β-silicon nitride, defect pair of carbon replacing nitrogen and carbon replacing silicon (CN–CSi), charge -1, Cs symmetry, local vibrational mode: the only one found about its light atoms, shared by the defect's C and C / RPBE at r2SCAN's lattice (remark: further local modes may be missing) / harmonic wavenumber 1472 cm-1
low-density non-crystalline InGaZnO4 (mass density 4.75 g/cm³), 24 Zn atoms, defect-free, quenched sample 2 / r2SCAN with semicore states (remark: such values missed their lab check; a learned potential made the glass) / mean size of the quadrupole coupling C_Q of ⁶⁷Zn (over all) 29.9 MHz / mean size of the quadrupole coupling C_Q of ⁶⁷Zn (over the 4 bonded to 3 O) 54.7 MHz / mean size of the quadrupole coupling C_Q of ⁶⁷Zn (over the 18 bonded to 4 O) 25.2 MHz
monoclinic (P21/c) ZrO2 with uncompensated vacancies on 3.12% of the O sites, clamped to the polar phase's (001) plane at -2% biaxial strain, in its own lowest orientation, Zr32O62 cell / r2SCAN meta-GGA (remark: not checked against measurements) / mean static permittivity (at fixed strain) 19.5 / static permittivity normal to the film (at fixed strain, with its long axis along the film's normal and its twofold axis in the film's plane) 16.3 / mean optical permittivity 5.47 / lowest principal static permittivity (at fixed strain) 16.2 / middle principal static permittivity (at fixed strain) 20.7 / highest principal static permittivity (at fixed strain) 21.6
the reaction Mo(N(CH3)2)(NH2)* → Mo(HN(CH3)2)(NH)* on Mo/N-terminated β-Mo2N(001) / harmonic transition-state theory on r2SCAN+rVV10//rev-vdW-DF2 (remark: the same calculation in rev-vdW-DF2 missed its lab check on barriers) / log10 of the forward rate constant in s⁻¹ (200 °C) -6.9 / log10 of the forward rate constant in s⁻¹ (300 °C) -3.2 / log10 of the forward rate constant in s⁻¹ (400 °C) -0.6 / log10 of the backward rate constant in s⁻¹ (300 °C) 4.4
zinc-blende boron nitride, defect pair of carbon replacing boron and hydrogen at an interstitial site (C_B–H_i), charge 0, atom: C with 1 H at 1.08 Å and 3 N at 1.48 Å, part of the defect / r2SCAN ΔSCF (remark: such values missed their lab check) / core-level C 1s binding-energy shift (relative to C on N's site at charge -1) 5.45 eV / initial-state part of the C 1s shift (relative to C on N's site at charge -1) 5.47 eV / final-state (screening) part of the C 1s shift (relative to C on N's site at charge -1) -0.02 eV
tetragonal polymorph of Hf0.5Zr0.5O2 (P42/nmc), clamped to the polar phase's (111) plane at -2% biaxial strain, in its own lowest orientation, one quasi-random Hf16Zr16O64 cell / HSE06 on r2SCAN+rVV10 geometries (remark: not checked against measurements; the tetragonal cell is distorted, and is tetragonal only on average) / calculated band gap 5.50 eV
wurtzite AlN with Mg on 16.7% of the cation sites and Ti on 16.7% of the cation sites, (0001) film at +2% biaxial strain, one quasi-random Al32Mg8Ti8N48 cell / r2SCAN+rVV10 / density 3.263 g/cm³ / effective polar phonon frequency (perpendicular to c) 603 cm-1 / effective polar phonon frequency (along c) 512 cm-1
pristine (110) facet of W, ordered monolayer of the carboxylic acid C12H24O3 (R-COOH → RCOO* + ½ H2, R = 11-hydroxyundecyl), 4.72 molecules per nm², 1 per cell / rev-vdW-DF2 (remark: this kind of calculation missed its lab check; such tilts were far too large) / tilt of the tails from the surface normal 34 degrees
bare InP (001) slab with a mixed-dimer 2×4 reconstruction, reaction Zn(C2H5)2(g) → ZnC2H5* + C2H5* (dissociative adsorption; ZnC2H5 goes to the P atom and C2H5 to the In atom) at the two atoms of one dimer (bare In and bare P), 2.77 nm² cell / HSE06-D3(BJ)//r2SCAN+rVV10 (remark: not checked against measurements) / adsorption energy before reaction (negative if bound) -0.80 eV / reaction energy (from the separated reactants to the product) -1.51 eV
monoclinic HfO2 [P21/c], W on Hf's site next to interstitial O, charge 0, atom: O with 1 W at 1.97 Å, 2 Hf at 2.22 to 2.28 Å and 4 O at 2.26 to 2.51 Å, part of the defect / r2SCAN ΔSCF (remark: such values missed their lab check) / core-level O 1s binding-energy shift (relative to the mean over O's sites in the perfect crystal) -0.47 eV / initial-state part of the O 1s shift (relative to the mean over O's sites in the perfect crystal) 0.02 eV / final-state (screening) part of the O 1s shift (relative to the mean over O's sites in the perfect crystal) -0.49 eV
gas-phase protolysis Si(CH3)3(N(CH3)2) + HI → SiI(CH3)3 + HN(CH3)2 / transition-state theory with Eckart tunneling on PW6B95-D3(BJ)//ωB97X-D3(BJ) (remark: the same calculation in ωB97M-V missed its lab check on rates; overstated, as the saddle lies below the reactants) / log10 of the rate constant in cm³ molecule⁻¹ s⁻¹ (100 °C, high-pressure limit) -16.1 / log10 of the rate constant in cm³ molecule⁻¹ s⁻¹ (200 °C, high-pressure limit) -15.8 / log10 of the rate constant in cm³ molecule⁻¹ s⁻¹ (300 °C, high-pressure limit) -15.6 / log10 of the rate constant in cm³ molecule⁻¹ s⁻¹ (400 °C, high-pressure limit) -15.4
Ir(211) slab with adsorbed atomic O / r2SCAN+rVV10//rev-vdW-DF2 (remark: the same calculation in rev-vdW-DF2 missed its lab check) / formation energy (against H2O(g) and H2(g)) -0.23 eV
gas-phase ion-pair formation e⁻ + CuCp(N2) → Cu(N2)⁺ + Cp⁻ + e⁻ / B2GP-PLYP-D3(BJ)//ωB97X-D3(BJ) (remark: not checked against measurements) / thermochemical threshold energy at 0 K 8.49 eV
bare CoSi2(111), ending in a Si-Co-Si trilayer, surface Si atom (bonded to 3 Co and 3 Si, and to C of the adsorbate; 0.1 Å below the adsorbate-free surface's top heavy atom) beside intact adsorbed CF3, coverage 0.91 per nm² / r2SCAN+rVV10 (remark: at best metastable, as a reacted form is lower) / shortest bond length Si-Co 2.30 Å / longest bond length Si-Co 2.31 Å / shortest bond length Si-Si 2.56 Å / longest bond length Si-Si 2.57 Å / bond length Si-C (to the adsorbate) 1.96 Å
the gas-phase reaction BF3(OH2) → BF3 + H2O / CCSD(T)//PBE0-D3(BJ) / bond dissociation enthalpy at 298 K 29.4 kJ/mol
P42/nmc tetragonal Hf0.5Zr0.5O2 containing 6.25% cerium on the metal sites, clamped to the polar phase's (001) plane at -3% biaxial strain, in its own lowest orientation, one quasi-random Hf15Zr15Ce2O64 cell / r2SCAN+rVV10 (remark: not checked against measurements) / shortest edge of the pseudocubic cell 4.915 Å / middle edge of the pseudocubic cell 5.112 Å / longest edge of the pseudocubic cell 5.255 Å
one Ga atom on free-standing pristine monolayer 1T-SnS2, at the transition state for passing through / r2SCAN+rVV10 (remark: the spin state depends on the k-mesh) / Hirshfeld moment of Ga 0.01 μB / net spin moment 1 μB
one P atom filling a single Sc vacancy 0.2 Å beneath the Al/Sc-terminated (111) facet of Al3Sc, P relaxes off the site / BEEF-vdW on rescaled rev-vdW-DF2 geometries (remark: the same calculation in rev-vdW-DF2 missed its lab check on pure metals) / substitution energy (P taken from gaseous PH3 minus 3/2 H2, Sc returned to solid Sc) 1.62 eV / segregation energy (from the like site 4.9 Å deep, negative if this site is favored) -0.98 eV
hydrogenated amorphous silicon carbonitride (a-SiCN:H, 39 at.% H, Si36N22C28H54 cell), reaction Si-C + H2S → Si-SH + H-C of one molecule with one Si-C bond, mean over 3 typical bonds / r2SCAN on r2SCAN+rVV10 geometries (remark: barely checked against measurements; the glass is a bond-switching model; probably about 0.2 eV too low, to judge by coupled cluster on molecules; many such bonds gave no path) / transition-state energy (relative to the free gas and the empty glass) 2.97 eV / activation barrier (from the molecule's lowest state beside the bond) 2.16 eV
wurtzite Al0.75Sc0.25N with Mg on 4.17% of the cation sites and O on 4.17% of the anion sites, stress-free, one quasi-random Al34Sc12Mg2N46O2 cell / DFT (PBEsol) (remark: the same calculation in r2SCAN+rVV10 missed its lab check) / electromechanical coupling kt² 19.8 %
regular Si atom (as a self-trapping site) near the interface of Si4O5N2 on Si(001), 0.6 Å into the amorphous Si4O5N2 from interface 1, at a site bonded to 1 N + 3 O / HSE06 hybrid DFT (remark: one site in one model; shallow levels aren't counted) / stable charge across the gap of Si 0.00 e
bare Ru(0001), reaction [C2F3O2]* + Ru(tmm)(CO)3 → [C2F3O2]Ru(tmm)(CO)2* + CO (Ru(tmm)(CO)3 = tricarbonyl(trimethylenemethane)ruthenium) at a full inhibitor layer of CF3COOH (bound by CF3COOH → C2O2F3* + ½ H2; 6.3 per nm²), less one molecule per cell,, 1.57 nm² cell / r2SCAN+rVV10 (remark: not checked against measurements) / reaction energy (from the separated reactants to the adsorbed products) 2.27 eV
reaction Mo((CH3)3CN)(N(CH3)2)* → Mo((CH3)3CN)* + N(CH3)2* on Si-terminated Mo5Si3(110) / harmonic transition-state theory on rev-vdW-DF2 (remark: this method missed its lab check on barriers; a ligand is bound by another atom than usual; the barrier may be too low, as DFT didn't follow the whole path) / log10 of the forward rate constant in s⁻¹ (200 °C) 3.8 / log10 of the forward rate constant in s⁻¹ (300 °C) 5.6 / log10 of the forward rate constant in s⁻¹ (400 °C) 6.9
wurtzite GaN [P63mc], Si on Ga's site, charge +1, no free-carrier scattering, averaged over directions / r2SCAN + T-matrix and Boltzmann transport (remark: this method missed its lab check on dopants that give free carriers; the defect's scattering is probably a little low) / lattice thermal conductivity at 300 K (1e17 defects/cm³) 240 W/(m K) / lattice thermal conductivity at 300 K (1e18 defects/cm³) 238 W/(m K) / lattice thermal conductivity at 300 K (1e19 defects/cm³) 222 W/(m K) / lattice thermal conductivity at 300 K (1e20 defects/cm³) 162 W/(m K) / lattice thermal conductivity at 300 K (1e21 defects/cm³) 78.5 W/(m K)
Ce-for-Al substitution at the (11-20) 180° domain wall of wurtzite-structure AlN, the armchair inversion boundary, charge +1, one defect per 107 Å² of wall / r2SCAN+rVV10 / shortest bond of Ce (at its best place at the wall) 2.13 Å / Bader charge of Ce (at its best place at the wall) 2.04 e / shortest bond of Ce (in its preferred domain) 2.16 Å / Bader charge of Ce (in its preferred domain) 2.03 e
the gas-phase oxidative addition MoCp2 + H2 → MoH2Cp2 / ωB97M-V//ωB97X-D3(BJ) (remark: this method missed its lab check on transition metals' reaction enthalpies) / reaction enthalpy at 298 K -106.0 kJ/mol / Gibbs energy of reaction at 100 °C and 1 bar -51.1 kJ/mol / Gibbs energy of reaction at 200 °C and 1 bar -36.7 kJ/mol / Gibbs energy of reaction at 300 °C and 1 bar -22.2 kJ/mol / Gibbs energy of reaction at 400 °C and 1 bar -7.8 kJ/mol
monoclinic (P21/c) Hf0.5Zr0.5O2 with In on 3.12% of the cation sites and Ta on 3.12% of the cation sites, stress-free, one quasi-random Hf15Zr15InTaO64 cell / DFT (PBEsol) (remark: not checked against measurements) / mean optical permittivity 5.15
titanium diarsenide [Pnnm, #58], r2SCAN structure, axes c < a < b / r2SCAN + SOC + Boltzmann transport with a constant mean free path (remark: not checked against measurements) / transverse orbital magnetoresistance Δρ/ρ (averaged over three axes, with field times mean free path at 100 T nm) 3.1 % / transverse orbital magnetoresistance Δρ/ρ (averaged over three axes, with field times mean free path at 1000 T nm) 78 % / longitudinal orbital magnetoresistance Δρ/ρ (averaged over three axes, with field times mean free path at 100 T nm) 0.89 % / longitudinal orbital magnetoresistance Δρ/ρ (averaged over three axes, with field times mean free path at 1000 T nm) 12 %
gas-phase reaction Al(CH3CH(CH2)CH3)2(iPr-amd) → Al(CH3CH(CH2)CH3)(iPr-amd)(CH3) + CH3CHCH2, iPr-amd: N,N'-diisopropylacetamidinate / transition-state theory on ωB97M(2)//PBE0-D3(BJ) with Lindemann falloff (remark: the same calculation in ωB97M-V missed its lab check on main-group rates) / log10 of the rate constant in s⁻¹ (300 °C, in 100 Pa of N2) -9.4
clean (111) surface of rhodium, reaction H2 → H* + H*, 0.99 nm² cell, gas at 10 Pa / transition-state theory on r2SCAN+rVV10 (remark: this method missed its lab check on barriers; no saddle was found; r2SCAN+rVV10's magnetism here may be an artefact) / log10 of the reaction probability per collision (250 °C) 0.0
bare Ag(111), ordered monolayer of the thiol C6H5F9S (R-SH → RS* + ½ H2, R = 1H,1H,2H,2H-perfluorohexyl), 3.47 molecules per nm², 1 per cell / rev-vdW-DF2 (remark: not checked against measurements) / work function of the uncoated surface 4.76 eV
clean alpha-Al2O3 (0001), band of the Al-O stretch of O bonded to two Al and Hf (mixed with the skeletal bend at Al bonded to six O; one mode per cell) at the reacting site after the step HfCl4 → HfCl3* + Cl*, 1.4 nm² cell / DFT (PBEsol) (remark: not checked against measurements; the product may have lower forms; less sure, as it couples to atoms that were held) / infrared intensity (per cell, field normal to the surface) 50 km/mol